DFT results

Calculations on orthorhombic nickel boride NiB in Pnma with r2SCAN yield a highest lattice vibrational frequency of 792 cm-1, an average phonon frequency ⟨ω⟩ of 381 cm-1, an equivalent Debye temperature for the first phonon frequency moment of 732 K, a maximum phonon gap width Δω_max of 131 cm-1, a zero-point energy (ZPE) of 70.9 meV per atom and a cV(298 K) of 0.533 J/g·K.